Compound; System; Method; Remark; Vertical distance between the outermost film cations and the electrode's surface plane [Å]; Electrode rumpling (first atomic layer) [Å]; Total Bader charge in the interface-side half of the electrode slab [e/nm²]; Average Bader charge of the film's outermost O atoms [e]; Largest outward offset of the film's O from its terminal cation layer [Å]
short-circuited Rh(001)/KNbO₃(001)/Rh(001) capacitor with a tetragonal P4mm film; 16 cation planes thick, ending in NbO2 below and KO above, fcc Rh strained to fit the film, abrupt single-domain model, polarized toward the top interface, at the interface that the polarization points toward; r2SCAN+rVV10; not checked against measurements; 2.56; 0.30; 0.57; -1.12; 0.20